## AgTlMnTe2 (F222), at 1.5 GPa
HSE results
cell volume per atom: 28.3 Å^3/atom

## Hf2Zr2CN3 (P3m1)
MACE-MPA-0 (machine-learned potential) results
cell volume per atom: 12.2 Å^3/atom

## BeCd2SeTe2 (Imm2)
GGA-PBEsol results
cell volume per atom: 27.5 Å^3/atom

## Sr3AsClBr2 (P4/mmm)
GGA-PBEsol results
cell volume per atom: 32.9 Å^3/atom